First-principles data

With DFT (PBEsol), we obtain for ordered In₀.₂Ga₀.₈As (I4̄) an arithmetic mean of the Voigt and Reuss shear moduli of 38.95 GPa, a Hill Young's modulus EH of 97.72 GPa, a C11 of 110.3 GPa and a C12 of 39.95 GPa. With r2SCAN meta-GGA, we obtain for the (112̄0) face of Si₃Ge₂Sn (P3m1) (H-passivated thin film, t = 6.0 Å) a computed minimum direct band gap of 1.717 eV. Calculations on Ge₁₁Si₃ (P1) with DFT (PBE) yield a computed max. energy gap near EF of 0.378 eV and a computed gap between the highest occupied and lowest unoccupied levels of 0.378 eV. Calculations on the (111) face of copper oxide Cu₂O (Pn3̄m) (4.8 Å slab) with DFT-LDA yield a CBM depth below vacuum of 4.67 eV. Measurements on Cu2O (cuprite, Pn-3m) find an electron affinity of 3.1 eV (300 K, approximate value). With PBE+D3, we obtain for a two-dimensional structure of hexagonal GaTe (1 ML) (remark: doubtful: it includes the strain energy of another functional's geometry) a heat of formation of -0.30 eV atom⁻¹. Calculations on the (100) face of ordered NiGe₀.₅Si₀.₅ (Pmn2₁) (3.4 Å slab) with DFT-LDA yield a WF of 4.67 eV. With rVV10, we obtain for a neutral Se-site vacancy (next to 3 Hf) in HfWS₂Se₂ (P3m1) (supercell size: 24 atoms) an average outward relaxation of the first-neighbor shell around the defect of 0.231 angstrom and a maximum displacement of a host atom from its unrelaxed position of 0.611 angstrom. With DFT (PBEsol), we obtain for the (010) face of sinoite (Si₂N₂O) (5.5 Å slab) a computed energy band gap of 2.64 eV.